Crystal, Space group, System, Theory, Remark, Surface energy per unit area [J m⁻²]
Mg2 Na3 S6 Sb1 (10-1) surface, C2/m, -, DFT (r2SCAN), -, 0.38
Co3GaGe2, P6/mmm, (0001) surface, DFT (r2SCAN), -, 1.44
Ba5Bi2O2, P4/mmm, (102) surface, r2SCAN+rVV10, -, 0.59
yttrium oxyorthogermanate (Y2GeO5), C2/c, (20-1) surface plane, r2SCAN+rVV10, -, 1.16
Se5 Tb4 (001) surface, I4/m, -, DFT (r2SCAN), -, 0.50
Ca2Ta2O7, Fd-3m, (111) surface, DFT (r2SCAN), -, 1.55
C1 Ge1 Ti3 (150) surface, Cmcm, -, DFT (r2SCAN), -, 2.14
α-magnesium pyrovanadate (010) surface, -, -, DFT (r2SCAN), -, 0.62
Cu3Ru4O12, Im-3, (110) surface, DFT (r2SCAN), -, 1.40
Ba4 Ga1 O1 (101) surface, P21/m, -, DFT (r2SCAN), perhaps lowered by a distortion, 0.35
gallium oxide (Ga2O3), Pbcn, (211) surface plane, DFT (r2SCAN), -, 1.34
K3NaCr2O8, C2/c, "(001) surface, no spin", DFT (r2SCAN), may be polar, 0.75
Ga2 O7 Si2 (001) surface, P21/c, -, DFT (r2SCAN), -, 0.94
perovskite calcium zirconium sulfide (010) surface, Pnma, -, r2SCAN+rVV10, -, 0.80
Ca1 Li2 S4 Si1 (110) surface, I-42m, -, DFT (r2SCAN), -, 0.52
Fe5 Si1 (0001) surface, P-3m1, -, DFT (r2SCAN), -, 2.47
Ag2 In1 Pr1 (111) surface, Fm-3m, -, DFT (r2SCAN), -, 1.06
ottemannite tin sesquisulfide (102) surface, -, -, r2SCAN+rVV10, -, 0.31
BaTi2Nb2O6, P4/mmm, (100) surface, DFT (r2SCAN), -, 1.27
La1 Mg4 Ni1 (001) surface, Pmma, NSP calculation, DFT (r2SCAN), -, 0.90
Ag1 Te3 (211) surface, Im-3m, -, DFT (r2SCAN), -, 0.24
B2 Co5 P1 (102) surface, I4/mcm, -, DFT (r2SCAN), -, 1.96
orthorhombic barium metaniobate (021) surface, C2221, -, DFT (r2SCAN), -, 1.00
O13 Se4 Ta2 (011) surface, Pc, -, r2SCAN+rVV10, -, 0.75
MgSb2, I4122, (110) surface, DFT (r2SCAN), may be polar, 0.55
B1 N1 Zr4 (010) surface, Cmmm, -, DFT (r2SCAN), -, 1.95
Fe2TiSi, Fm-3m, "(331) surface, no spin", r2SCAN+rVV10, -, 3.66
Al1 Sb1 Te1 Zn1 (01-18) surface, R3m, -, DFT (r2SCAN), -, 0.49
Co1 Fe1 Ho1 (110) surface, Imma, -, DFT (r2SCAN), -, 1.76
Ga5As3Te3, Cm, (001) surface, r2SCAN+rVV10, -, 0.64
Ni3 O8 Zn2 (100) surface, C2/m, NSP calculation, r2SCAN+U, -, 0.65
Ta4MoMn, P4/mmm, "(103) surface, no spin", DFT (r2SCAN), -, 2.82